Simulation summary

compound  case  functional  remark  dopant solution energy (source: hexagonal La2O3, sink: monoclinic ZrO2) [eV per La]  absolute change on doping in the vacuum-level difference between the two faces [eV]
isolated slab with 6 metal-atom layers built from bulk P21/c ZrO2 in the (-111) orientation  (2×1) slab cell, clean, 2 La-for-Zr substitution and 1 V_O per 89 Å² surface unit cell, dopants at the slab centre  r2SCAN on r2SCAN+rVV10 geometries  not checked against measurements  1.032  0.33